DFT results

Compound & Space group & Case & Theory & Remark & Result \\
\hline
alpha-quartz SiO2 & P3221 & Al on Si's site next to S on O's site, charge +2, spin 1/2, about C1 symmetry, nucleus: O with 2 Si at 1.59 to 1.64 Å, 3.9 Å from the atom with the most spin & r2SCAN on HSE06 geometries & in a test radical the isotropic part was over 25% off the all-electron value & isotropic ¹⁷O hyperfine coupling a -4.03 MHz; axial ¹⁷O hyperfine coupling b (A∥ = a + 2b) -0.84 MHz \\
monoclinic ZrO$_2$ & P2$_1$/c & Si$_\text{Zr}$–O$_\text{i}$ pair, charge +1, spin 1/2, about C1 symmetry, nucleus: O with 1 O at 1.32 Å, 1 Si at 1.85 Å and 1 Zr at 2.71 Å, part of the defect and with the most spin & PBEsol on HSE06 geometries & - & isotropic ¹⁷O hyperfine coupling a -22.0 MHz; axial ¹⁷O hyperfine coupling b (A∥ = a + 2b) -79.7 MHz; net spin on the atom (in its Voronoi cell) 0.446 electrons \\
alpha-Al2O3 & R-3c & C on O's site next to Ge on Al's site, charge +1, spin 1, about C1 symmetry, nucleus: O with 4 Al at 1.86 to 2.00 Å, 2.65 Å from the atom with the most spin & PBEsol on HSE06 geometries & - & isotropic ¹⁷O hyperfine coupling a -7.72 MHz; axial ¹⁷O hyperfine coupling b (A∥ = a + 2b) -5.52 MHz; quadrupole coupling eQVzz/h of ¹⁷O 1.78 MHz; net spin on the atom (in its Voronoi cell) 0.066 electrons \\
m-HfO$_2$ & - & F$_\text{O}$–In$_\text{Hf}$ pair, charge -1, spin 1/2, on the O site with 3 Hf at a mean 2.08 Å, about C1 symmetry, nucleus: O with 2 Hf at 2.01 to 2.02 Å and 1 In at 2.29 Å, 2.29 Å from the atom with the most spin & DD-PBE0 on HSE06 geometries & this charge is never the stable one & isotropic ¹⁷O hyperfine coupling a -41.4 MHz; axial ¹⁷O hyperfine coupling b (A∥ = a + 2b) -4.95 MHz; quadrupole coupling eQVzz/h of ¹⁷O 0.96 MHz; net spin on the atom (in its Voronoi cell) 0.041 electrons \\
HfZrO4 & Pc & Co on Hf's site, polar orthorhombic phase, Hf and Zr in alternate (001) planes, charge -1, spin 2, about C1 symmetry, nucleus: O with 1 Co at 2.01 Å, 1 Hf at 2.02 Å and 1 Zr at 2.13 Å, 2.01 Å from the atom with the most spin & PBEsol on HSE06 geometries & - & isotropic ¹⁷O hyperfine coupling a -14.4 MHz; axial ¹⁷O hyperfine coupling b (A∥ = a + 2b) -3.82 MHz; quadrupole coupling eQVzz/h of ¹⁷O -2.09 MHz; net spin on the atom (in its Voronoi cell) 0.148 electrons \\
monoclinic Ga$_2$O$_3$ & - & F$_\text{O}$–Mg$_\text{Ga}$ pair, charge +1, spin 1/2, on the O site with 3 Ga at a mean 1.91 Å and the Ga site with 6 O at a mean 2.00 Å, about C1 symmetry, nucleus: O with 2 Ga at 1.82 Å and 1 Mg at 1.96 Å, 2.84 Å from the atom with the most spin & r2SCAN on HSE06 geometries & in a test radical the isotropic part was over 25% off the all-electron value & isotropic ¹⁷O hyperfine coupling a -9.26 MHz; axial ¹⁷O hyperfine coupling b (A∥ = a + 2b) -10.1 MHz \\
rutile GeO$_2$ & P4$_2$/mnm & point defect Os$_\text{Ge}$, charge +1, spin 3/2, about D2h symmetry, nucleus: O with 2 Ge at 1.90 to 1.95 Å and 1 Os at 1.93 Å, 1.93 Å from the atom with the most spin, mean of 4 alike & HSE06 & the ground state is unsure & isotropic ¹⁷O hyperfine coupling a -3.14 MHz; axial ¹⁷O hyperfine coupling b (A∥ = a + 2b) -5.61 MHz; quadrupole coupling eQVzz/h of ¹⁷O 6.62 MHz; field-gradient asymmetry η 0.11; net spin on the atom (in its Voronoi cell) 0.142 electrons; net s spin on the atom (in its PAW sphere) 0.002 electrons \\